Relaxed structures from a DFT study of a Si vacancy near the interface of SiO2 on 4H-SiC(1-100)

They can include metastable forms and reference structures, such as a clean host or a free molecule. Learned potentials proposed many of the starting structures, and made any amorphous part.

A periodic cell (C80H4O69Si111, net moment 4 μB), relaxed in r2SCAN:
264
Lattice="12.3112 0 0 0 10.0772 0 -0.1149 0.7693 25.09" pbc="T T T"
C 4.611 7.197 0.148
Si 7.63 5.171 0.184
Si 4.536 5.284 0.168
C 7.767 7.075 0.197
C 1.496 7.189 0.232
H 3.042 10.034 0.162
Si 10.757 5.149 0.344
Si 1.486 5.299 0.307
C 10.748 7.041 0.366
C 6.081 4.582 1.048
Si 6.169 7.778 1.044
Si 6.102 2.698 1.127
Si 3.034 2.789 1.116
C 9.16 4.546 1.123
Si 3.062 7.769 1.122
C 6.173 9.661 1.145
Si 9.191 2.703 1.217
Si 12.302 2.658 1.15
C -0.004 4.543 1.169
C 3.041 4.683 1.178
Si 9.219 7.764 1.19
Si 12.287 7.766 1.176
C 3.049 9.637 1.187
C 12.24 9.645 1.182
C 9.198 9.66 1.167
Si 1.504 0.201 2.03
Si 4.6 0.21 2.008
C 1.534 2.094 2.023
C 4.559 2.108 1.996
Si 7.669 0.196 2.076
Si 10.728 0.193 2.084
C 7.638 2.092 2.058
C 10.749 2.087 2.063
C 6.153 7.122 2.844
Si 6.115 5.223 2.868
Si 9.185 5.218 2.909
Si 12.288 5.208 2.942
Si 3.051 5.257 2.941
C 3.058 7.145 2.911
C 9.211 7.115 2.941
C 12.29 7.109 2.936
Si 1.518 2.714 3.808
Si 4.577 2.716 3.79
Si 7.655 2.712 3.819
Si 10.745 2.711 3.826
C 1.516 4.603 3.835
C 4.59 4.607 3.798
C 7.648 4.6 3.794
C 10.732 4.598 3.81
Si 7.667 7.742 3.802
Si 10.751 7.739 3.829
Si 1.518 7.754 3.817
Si 4.608 7.758 3.774
C 1.505 9.642 3.808
C 4.603 9.647 3.788
C 7.669 9.629 3.831
C 10.739 9.628 3.84
Si 3.057 0.191 4.678
Si 6.128 0.193 4.699
Si 9.203 0.189 4.715
Si 12.283 0.192 4.707
C 3.049 2.087 4.689
C 6.116 2.087 4.685
C 9.202 2.086 4.707
C 12.285 2.089 4.702
Si 1.508 5.232 5.61
Si 4.591 5.232 5.576
Si 7.659 5.231 5.578
Si 10.737 5.231 5.591
C 1.513 7.127 5.602
C 4.601 7.129 5.564
C 7.667 7.123 5.58
C 10.747 7.122 5.603
Si 3.046 2.709 6.462
Si 6.125 2.709 6.455
Si 9.207 2.71 6.483
Si 12.276 2.715 6.477
C 3.055 4.598 6.487
C 6.121 4.597 6.46
C 9.203 4.598 6.473
C 12.269 4.602 6.491
Si -0.031 7.749 6.498
Si 3.061 7.747 6.475
Si 9.206 7.75 6.483
Si 6.134 7.75 6.468
C -0.03 9.637 6.48
C 3.06 9.636 6.451
C 6.133 9.638 6.473
C 9.204 9.638 6.479
C 1.498 2.086 7.348
C 4.589 2.083 7.325
Si 1.508 10.274 7.341
Si 4.59 10.264 7.349
C 7.664 2.086 7.352
C 10.749 2.096 7.387
Si 7.673 10.269 7.368
Si 10.753 10.28 7.369
Si 6.12 5.229 8.231
C 6.143 7.122 8.241
Si 3.061 5.222 8.274
Si 9.197 5.231 8.255
Si 12.259 5.226 8.278
C 3.071 7.11 8.261
C 9.198 7.116 8.257
C 12.271 7.117 8.282
C 1.691 9.55 9.024
Si 1.501 2.695 9.119
Si 4.594 2.708 9.081
Si 7.659 2.712 9.123
C 1.494 4.6 9.146
C 7.651 4.598 9.098
Si 4.621 7.738 9.141
Si 7.673 7.756 9.149
C 4.608 9.622 9.12
C 7.671 9.641 9.145
C 10.569 9.564 9.058
Si 10.735 2.718 9.177
C 4.608 4.596 9.168
C 10.716 4.621 9.205
Si 1.507 7.725 9.154
Si 10.73 7.732 9.182
C 3.055 2.053 9.92
C 6.108 2.077 9.964
C 9.19 2.088 10.029
Si 3.069 10.239 10.019
Si 6.129 10.271 9.997
C -0.019 2.33 10.115
Si 9.211 10.289 10.065
Si 7.643 5.244 10.845
Si 1.478 5.237 10.922
C 1.506 7.134 10.941
C 4.658 7.122 10.931
C 7.679 7.143 10.937
Si 4.643 5.228 10.982
Si 10.716 5.261 11.021
C 10.709 7.158 10.996
Si 3.032 2.711 11.617
Si 6.063 2.686 11.717
C 3.031 4.598 11.75
Si 9.205 2.697 11.801
C 9.115 4.572 11.778
Si -0.042 7.744 11.842
Si 3.102 7.705 11.78
Si 6.17 7.808 11.833
C 3.067 9.578 11.799
C 6.134 9.683 11.764
Si -0.021 2.757 11.948
C 6.202 4.559 11.859
C -0.05 4.655 11.94
Si 9.174 7.828 11.879
C 9.219 9.707 11.854
C -0.03 9.541 12.221
C 4.512 2.098 12.598
C 7.597 2.126 12.638
C 1.612 2.064 12.655
C 10.722 2.102 12.735
Si 1.594 10.243 12.737
Si 4.591 10.284 12.657
Si 7.638 10.337 12.682
Si 10.719 10.314 12.866
O 8.692 4.955 13.15
O 3.269 6.934 13.237
O 12.208 7.066 13.338
Si 7.148 4.46 13.526
Si 2.985 5.34 13.461
O 6.382 7.496 13.462
O 8.973 7.572 13.513
Si 0.074 5.478 13.637
H 10.657 2.514 13.752
O 7.302 2.847 13.89
O 2.118 2.549 13.955
Si 3.763 2.782 14.135
H 4.636 9.822 14.059
O 1.562 5.242 14.212
O 7.594 9.722 14.196
O 4.007 4.41 14.332
Si 7.652 8.092 14.342
O 1.838 9.796 14.28
O 10.707 9.907 14.462
O 11.373 5.035 14.814
O 6.642 5.135 14.869
O 4.185 2.073 15.499
Si 1.774 9.022 15.692
O 2.79 7.749 15.76
O 7.652 7.807 15.936
O 0.233 8.554 15.913
Si 11.164 9.415 15.941
Si 11.319 4.648 16.383
Si 6.103 5.161 16.39
O 11.011 3.059 16.474
O 5.075 6.416 16.471
O 9.97 8.617 16.648
Si 3.986 7.532 16.847
O 2.264 10.083 16.828
O 11.496 0.575 16.91
Si 4.189 2.835 16.929
O 5.476 3.783 16.957
O 2.946 3.856 17.102
O 0.434 4.91 17.146
O 10.111 5.427 17.1
O 4.625 9.031 17.115
O 7.415 5.249 17.28
Si 8.502 8.326 17.257
Si 11.692 2.021 17.514
O 0.936 2.406 17.73
Si 1.523 3.914 17.846
Si 3.594 10.149 17.764
O 4.175 1.576 17.955
Si 8.789 5.512 18.032
O 7.775 9.623 17.966
O 3.247 7.108 18.231
O 8.657 7.12 18.367
O 11.033 2.186 18.971
O 8.89 4.349 19.175
O 3.221 9.593 19.242
O 1.793 4.324 19.383
Si 8.023 10.195 19.501
Si 3.346 8.005 19.58
O 9.602 9.795 19.612
O 7.891 1.775 19.791
O 4.83 7.742 20.151
Si 8.558 3.232 20.339
O 11.705 8.16 20.337
O 2.095 7.594 20.491
O 7.021 9.305 20.474
Si 11.279 2.166 20.572
Si 10.681 9.373 20.736
Si 1.202 4.34 20.885
O 9.894 2.775 21.142
O 0.197 3.085 21.063
O 0.384 5.737 21.069
Si 0.613 7.343 21.074
Si 6.121 8.055 21.069
O 11.544 10.716 21.053
O 6.948 6.667 21.239
O 7.775 4.165 21.451
O 2.448 4.152 21.938
O 9.677 8.968 21.93
Si 7.807 5.637 22.165
O 9.248 6.416 22.353
O 5.497 8.335 22.529
O 0.61 7.906 22.576
Si 9.379 7.889 23.061
O 2.938 8.964 23.104
Si 2.751 4.513 23.485
Si 1.408 8.797 23.64
Si 4.476 8.93 23.606
O 4.102 5.424 23.747
O 7.312 5.468 23.714
O 0.777 10.314 23.678
O 4.967 10.497 23.725
O 7.649 0.905 23.845
O 10.499 0.877 23.877
O 1.464 5.427 23.898
O 8.001 8.243 23.893
H 10.702 5.497 24.026
O 10.654 8.134 24.039
Si 6.173 1.122 24.541
Si 11.987 1.045 24.554
Si 9.073 1.212 24.587
O 2.864 3.265 24.56
O 5.962 2.732 24.737
O -0.089 2.664 24.758
O 9.083 2.834 24.804

A periodic cell (C80H4O69Si111, charge +1, net moment 1 μB), relaxed in r2SCAN:
264
Lattice="12.3112 0 0 0 10.0772 0 -0.1149 0.7693 25.09" pbc="T T T"
Si 7.617 5.162 0.181
Si 4.52 5.272 0.174
C 7.754 7.067 0.208
C 1.482 7.175 0.241
C 4.596 7.187 0.157
H 3.012 10.028 0.194
Si 1.473 5.285 0.314
Si 10.744 5.137 0.351
C 10.737 7.03 0.378
Si 6.087 2.689 1.144
Si 3.019 2.778 1.127
C 9.146 4.535 1.133
C 6.069 4.572 1.057
Si 3.046 7.756 1.131
Si 6.152 7.768 1.054
Si 12.289 2.644 1.166
Si 9.178 2.692 1.232
C 12.294 4.53 1.183
C 3.027 4.671 1.192
Si 9.207 7.752 1.201
Si 12.276 7.753 1.187
C 3.028 9.624 1.217
C 9.184 9.647 1.191
C 12.227 9.632 1.205
C 6.152 9.651 1.172
Si 4.577 0.2 2.034
C 1.52 2.082 2.046
C 4.541 2.098 2.015
Si 1.484 0.19 2.058
Si 7.653 0.184 2.092
Si 10.716 0.179 2.101
C 7.626 2.08 2.076
C 10.736 2.074 2.085
Si 6.101 5.212 2.877
Si 9.173 5.204 2.916
C 3.041 7.135 2.927
C 6.134 7.112 2.861
Si 3.037 5.246 2.952
Si 12.277 5.194 2.952
C 9.199 7.101 2.956
C 12.278 7.095 2.952
Si 1.507 2.703 3.826
Si 4.56 2.707 3.804
Si 7.641 2.698 3.832
Si 10.735 2.697 3.841
C 4.576 4.597 3.816
C 7.638 4.585 3.807
C 10.721 4.583 3.825
Si 1.502 7.741 3.833
Si 4.587 7.749 3.79
Si 7.65 7.726 3.808
Si 10.74 7.722 3.837
C 4.57 9.638 3.826
C 1.503 4.592 3.855
C 1.48 9.63 3.853
C 7.65 9.615 3.853
C 10.726 9.612 3.869
Si 3.023 0.185 4.731
Si 6.104 0.182 4.71
Si 9.187 0.173 4.724
Si 12.259 0.184 4.743
C 3.034 2.081 4.719
C 6.102 2.074 4.698
C 9.193 2.067 4.728
C 12.273 2.077 4.732
Si 1.5 5.221 5.625
Si 4.578 5.227 5.59
Si 7.649 5.211 5.586
Si 10.732 5.212 5.599
C 1.498 7.117 5.624
C 4.577 7.124 5.586
C 7.65 7.103 5.59
C 10.737 7.104 5.617
Si 3.038 2.71 6.485
Si 6.112 2.699 6.46
Si 9.196 2.685 6.497
Si 12.279 2.697 6.501
C 3.045 4.603 6.515
C 6.113 4.585 6.472
C 9.204 4.574 6.49
C 12.259 4.591 6.518
Si 3.038 7.748 6.502
Si 6.115 7.737 6.474
Si 9.186 7.714 6.474
Si 12.27 7.731 6.508
C 3.002 9.637 6.535
C 6.101 9.624 6.483
C 9.175 9.603 6.502
C 12.251 9.616 6.559
C 4.582 2.079 7.341
C 10.746 2.043 7.422
C 1.494 2.091 7.383
C 7.654 2.064 7.354
Si 10.688 10.239 7.367
Si 4.568 10.262 7.371
Si 7.635 10.251 7.357
Si 1.461 10.288 7.459
Si 6.122 5.216 8.237
C 6.13 7.108 8.246
Si 3.047 5.236 8.301
Si 9.22 5.178 8.27
Si 12.266 5.213 8.301
C 9.19 7.092 8.257
C 12.26 7.149 8.307
C 3.031 7.151 8.298
Si 4.608 2.714 9.091
Si 7.674 2.69 9.116
C 7.665 4.578 9.104
Si 7.655 7.724 9.148
C 4.592 9.62 9.135
C 7.668 9.609 9.123
Si 10.811 2.621 9.218
Si 1.519 2.685 9.157
C 10.757 4.548 9.23
C 1.488 4.585 9.175
C 4.613 4.604 9.179
Si 4.615 7.737 9.156
Si 10.686 7.688 9.156
Si 1.489 7.806 9.203
C 1.394 9.737 9.311
C 3.087 2.064 9.941
C 9.227 2.033 10.009
C 6.129 2.068 9.964
Si 9.191 10.236 9.996
Si 6.128 10.265 10.002
Si 3.075 10.253 10.053
C 0.088 1.916 10.168
C 0.376 0.359 10.312
Si 7.662 5.229 10.849
Si 1.507 5.248 10.935
C 1.552 7.137 10.941
C 4.686 7.121 10.939
C 7.698 7.128 10.931
Si 4.668 5.228 10.995
Si 10.75 5.248 11.014
C 10.737 7.179 10.96
Si 3.068 2.721 11.639
Si 6.093 2.681 11.719
Si 0.015 7.828 11.746
C 0.079 9.734 11.699
Si 9.245 2.679 11.788
C 3.057 4.606 11.762
C 9.149 4.565 11.764
Si 3.143 7.716 11.795
Si 6.197 7.803 11.838
C 3.124 9.585 11.819
C 6.173 9.678 11.763
C 9.284 9.675 11.77
C 6.232 4.551 11.864
C -0.023 4.664 11.932
Si 9.198 7.806 11.861
Si 0.033 2.752 11.962
C 4.551 2.105 12.609
C 7.641 2.116 12.617
Si 7.696 10.331 12.64
C 1.655 2.07 12.692
C 10.763 2.095 12.712
Si 1.62 10.249 12.693
Si 4.637 10.291 12.679
Si 10.838 10.309 12.693
O 8.733 4.915 13.143
O 3.319 6.947 13.244
O 12.249 7.177 13.254
Si 7.185 4.435 13.533
Si 3.013 5.359 13.47
O 6.417 7.504 13.462
O 9.007 7.547 13.484
Si 0.092 5.579 13.608
H 10.669 2.444 13.75
O 7.346 2.817 13.878
O 2.168 2.535 13.987
O 7.702 9.721 14.148
H 4.686 9.832 14.082
Si 3.812 2.796 14.154
O 1.571 5.3 14.184
O 1.718 9.697 14.208
O 10.929 9.757 14.233
O 4.027 4.427 14.339
Si 7.7 8.092 14.328
O 11.395 5.187 14.8
O 6.67 5.108 14.868
O 4.278 2.1 15.504
O 2.815 7.747 15.741
Si 1.778 9 15.668
Si 11.223 9.43 15.813
O 7.678 7.833 15.917
O 0.252 8.517 15.959
O 11.039 3.166 16.433
Si 11.37 4.749 16.364
Si 6.14 5.179 16.397
O 5.103 6.426 16.446
O 9.96 8.756 16.535
O 11.56 0.693 16.626
O 2.304 10.116 16.732
Si 4.011 7.536 16.836
Si 4.24 2.855 16.942
O 5.528 3.807 16.998
O 2.992 3.874 17.074
O 0.499 4.977 17.108
O 10.171 5.518 17.103
O 4.642 9.038 17.097
Si 8.534 8.398 17.222
O 7.465 5.319 17.256
Si 11.72 2.064 17.407
O 0.953 2.462 17.677
Si 3.601 10.16 17.723
Si 1.566 3.958 17.814
O 4.189 1.582 17.947
O 7.786 9.675 17.938
Si 8.837 5.582 18.017
O 3.272 7.104 18.216
O 8.717 7.198 18.331
O 11.049 2.081 18.87
O 8.916 4.402 19.146
O 3.18 9.596 19.184
O 1.845 4.361 19.352
Si 8.018 10.225 19.485
Si 3.332 8.018 19.558
O 9.586 9.791 19.615
O 7.898 1.809 19.763
O 4.811 7.784 20.158
Si 8.579 3.269 20.296
O 11.681 8.147 20.345
Si 11.299 2.145 20.475
O 2.076 7.607 20.462
O 7.007 9.332 20.452
Si 10.669 9.373 20.737
Si 1.219 4.336 20.843
O 0.226 3.065 20.94
O 9.936 2.799 21.048
O 0.39 5.725 21.048
O 11.543 10.714 21.027
Si 0.603 7.335 21.062
Si 6.113 8.083 21.063
O 6.944 6.692 21.235
O 7.805 4.189 21.428
O 2.43 4.135 21.939
O 9.675 8.989 21.949
Si 7.806 5.655 22.155
O 9.245 6.434 22.358
O 5.5 8.355 22.533
O 0.609 7.885 22.572
Si 9.376 7.901 23.07
O 2.926 8.951 23.115
Si 2.731 4.496 23.486
Si 1.394 8.78 23.641
Si 4.465 8.925 23.61
O 7.307 5.47 23.707
O 0.759 10.295 23.694
O 4.081 5.409 23.758
O 4.942 10.494 23.754
O 7.63 0.893 23.874
O 10.483 0.863 23.901
O 1.446 5.41 23.909
O 8 8.249 23.913
H 10.689 5.485 24.034
O 10.652 8.128 24.054
Si 11.974 1.029 24.57
Si 6.153 1.114 24.562
Si 9.058 1.199 24.606
O 2.845 3.254 24.573
O -0.101 2.648 24.779
O 5.946 2.724 24.757
O 9.071 2.821 24.823

A periodic cell (C80H4O69Si111, net moment 2 μB), relaxed in r2SCAN:
264
Lattice="12.3112 0 0 0 10.0772 0 -0.1149 0.7693 25.09" pbc="T T T"
Si 7.62 5.167 0.186
Si 4.529 5.275 0.176
C 7.76 7.072 0.211
C 1.49 7.178 0.239
C 4.608 7.189 0.156
H 3.045 10.029 0.184
Si 1.48 5.287 0.314
Si 10.747 5.141 0.351
C 10.741 7.034 0.375
Si 6.095 2.69 1.149
Si 3.029 2.779 1.124
C 9.149 4.54 1.131
C 6.075 4.575 1.059
Si 3.058 7.759 1.132
Si 6.162 7.771 1.064
Si 12.295 2.646 1.158
Si 9.18 2.695 1.23
C 12.299 4.533 1.175
C 3.036 4.673 1.187
Si 9.212 7.757 1.204
Si 12.282 7.757 1.186
C 3.046 9.627 1.207
C 12.234 9.635 1.198
C 6.166 9.654 1.179
C 9.189 9.652 1.189
Si 1.5 0.191 2.046
Si 4.59 0.201 2.042
C 1.53 2.084 2.029
C 4.55 2.1 2.018
Si 7.665 0.188 2.108
Si 10.722 0.183 2.1
C 7.631 2.084 2.079
C 10.741 2.078 2.07
Si 6.108 5.215 2.885
Si 9.177 5.21 2.92
Si 12.282 5.197 2.95
C 3.055 7.135 2.922
C 6.147 7.116 2.865
C 12.286 7.098 2.946
Si 3.046 5.247 2.952
C 9.205 7.106 2.955
Si 1.514 2.703 3.813
Si 4.567 2.706 3.813
Si 7.647 2.703 3.84
Si 10.738 2.7 3.83
C 1.511 4.592 3.843
C 4.583 4.598 3.818
C 7.642 4.592 3.813
C 10.725 4.588 3.817
Si 1.514 7.743 3.827
Si 4.601 7.75 3.796
Si 7.663 7.733 3.825
Si 10.746 7.729 3.84
C 1.5 9.631 3.827
C 4.589 9.639 3.829
C 7.67 9.622 3.87
C 10.735 9.618 3.859
Si 3.034 0.181 4.725
Si 6.121 0.184 4.73
Si 12.28 0.181 4.721
C 3.037 2.077 4.713
C 6.108 2.079 4.71
C 9.198 2.076 4.718
C 12.281 2.077 4.693
Si 9.213 0.179 4.756
Si 1.503 5.222 5.619
Si 4.582 5.223 5.598
Si 7.656 5.223 5.599
Si 10.734 5.221 5.598
C 1.511 7.115 5.61
C 4.594 7.122 5.587
C 7.667 7.117 5.604
C 10.744 7.111 5.612
Si 3.025 2.698 6.49
Si 6.115 2.701 6.482
Si 9.207 2.7 6.491
Si 12.274 2.7 6.458
C 3.042 4.59 6.51
C 6.115 4.589 6.481
C 9.205 4.591 6.492
C 12.265 4.59 6.496
Si 3.051 7.738 6.497
Si 6.13 7.743 6.49
Si 9.211 7.74 6.503
Si 12.279 7.737 6.499
C 3.02 9.627 6.522
C 6.127 9.632 6.505
C 9.233 9.627 6.543
C 12.279 9.62 6.489
C 4.569 2.074 7.348
C 1.471 2.071 7.359
C 7.668 2.076 7.362
C 10.754 2.077 7.362
Si 1.456 10.258 7.42
Si 4.573 10.256 7.376
Si 7.68 10.26 7.388
Si 10.796 10.26 7.432
Si 3.038 5.212 8.301
Si 6.117 5.217 8.253
Si 9.214 5.224 8.274
Si 12.259 5.238 8.278
C -0.037 7.111 8.278
C 3.056 7.113 8.281
C 6.142 7.118 8.264
C 9.216 7.121 8.28
Si 1.3 2.715 9.129
Si 4.541 2.696 9.102
Si 7.701 2.702 9.126
Si 10.897 2.741 9.123
C 7.663 4.589 9.109
C 4.556 9.622 9.142
C 1.461 4.598 9.171
C 4.594 4.585 9.186
C 10.744 4.622 9.22
Si 1.499 7.723 9.161
Si 4.611 7.733 9.158
Si 10.75 7.731 9.194
Si 7.684 7.75 9.165
C 1.331 9.619 9.244
C 7.718 9.639 9.16
C 10.934 9.631 9.26
C 2.927 2.047 9.941
C 6.109 2.068 9.956
C 9.31 2.081 10.013
C -0.019 9.817 10.045
Si 2.977 10.229 10.031
Si 6.129 10.263 10.005
Si 9.304 10.274 10.056
Si 1.477 5.237 10.939
Si 7.654 5.234 10.854
C 1.529 7.119 10.933
C 4.665 7.111 10.943
C 7.687 7.131 10.948
Si 4.644 5.216 10.997
Si 10.729 5.258 11.036
C 10.72 7.143 11.002
Si 3.006 2.704 11.643
C -0.007 9.66 11.634
Si 6.079 2.676 11.707
Si 9.247 2.689 11.784
C 3.026 4.588 11.761
C 9.132 4.562 11.78
Si 3.11 7.698 11.785
Si -0.013 7.775 11.778
Si 6.178 7.799 11.841
C 3.075 9.571 11.797
C 6.143 9.672 11.77
C 9.232 9.688 11.828
C 6.213 4.548 11.863
Si 9.185 7.813 11.881
C -0.045 4.706 11.99
Si 0.038 2.834 12.133
C 4.526 2.095 12.578
C 7.628 2.115 12.606
Si 1.546 10.232 12.618
Si 4.591 10.282 12.65
C 10.745 2.084 12.74
Si 7.664 10.33 12.662
Si 10.799 10.288 12.689
C 1.638 2.057 12.76
O 8.709 4.945 13.153
O 3.283 6.927 13.239
O -0.024 7.19 13.317
Si 7.167 4.439 13.524
Si 2.994 5.335 13.466
O 6.387 7.499 13.472
O 8.979 7.566 13.514
Si 0.095 5.595 13.652
H 10.608 2.391 13.789
O 7.338 2.824 13.869
O 2.211 2.414 14.077
Si 3.837 2.765 14.148
O 1.609 9.628 14.126
H 4.61 9.831 14.058
O 1.568 5.251 14.218
O 7.63 9.732 14.182
O 10.932 9.759 14.243
O 4.02 4.404 14.323
Si 7.662 8.102 14.338
O 11.389 5.212 14.842
O 6.642 5.093 14.868
O 4.386 2.118 15.496
Si 1.752 9 15.609
O 2.793 7.749 15.721
Si 11.206 9.431 15.818
O 7.649 7.837 15.932
O 0.241 8.531 15.994
Si 11.371 4.759 16.395
Si 6.138 5.187 16.398
O 5.094 6.431 16.438
O 11.029 3.178 16.452
O 9.944 8.749 16.539
O 11.517 0.694 16.649
O 2.317 10.148 16.627
Si 3.993 7.537 16.808
Si 4.261 2.86 16.932
O 2.985 3.848 17.049
O 5.524 3.839 17.056
O 0.505 4.969 17.136
O 4.627 9.037 17.067
O 7.48 5.327 17.234
O 10.19 5.534 17.158
Si 8.515 8.403 17.222
Si 11.705 2.066 17.416
O 0.944 2.445 17.683
Si 3.58 10.168 17.661
Si 1.573 3.935 17.813
O 4.181 1.578 17.926
O 7.781 9.687 17.945
Si 8.829 5.596 18.029
O 3.266 7.101 18.197
O 8.694 7.209 18.343
O 11.04 2.105 18.884
O 3.123 9.602 19.113
O 8.892 4.414 19.158
O 1.868 4.33 19.353
Si 3.319 8.038 19.523
Si 8.019 10.233 19.489
O 9.588 9.804 19.617
O 7.895 1.816 19.773
O 4.803 7.839 20.128
Si 8.568 3.278 20.307
O 11.685 8.161 20.349
O 2.08 7.628 20.45
Si 11.293 2.162 20.487
O 7.013 9.34 20.459
Si 10.669 9.385 20.741
Si 1.232 4.339 20.84
O 11.539 0.652 21.032
O 0.221 3.082 20.952
O 0.409 5.735 21.025
O 9.928 2.815 21.06
Si 0.612 7.346 21.056
Si 6.102 8.094 21.053
O 6.918 6.692 21.222
O 7.789 4.195 21.437
O 2.44 4.142 21.937
O 9.674 8.998 21.948
Si 7.789 5.668 22.153
O 9.229 6.447 22.34
O 5.489 8.356 22.522
O 0.623 7.883 22.57
Si 9.371 7.908 23.069
O 2.932 8.961 23.117
Si 2.742 4.503 23.487
Si 1.401 8.782 23.644
Si 4.471 8.927 23.616
O 7.3 5.486 23.706
O 0.757 10.294 23.684
O 4.091 5.417 23.754
O 4.956 10.494 23.755
O 7.636 0.895 23.871
O 10.485 0.868 23.898
O 1.455 5.414 23.904
O 7.996 8.252 23.91
H 10.684 5.494 24.031
O 10.65 8.128 24.048
Si 11.977 1.031 24.567
Si 6.163 1.115 24.571
Si 9.061 1.203 24.61
O 2.861 3.258 24.566
O -0.094 2.651 24.767
O 5.953 2.726 24.759
O 9.067 2.826 24.818
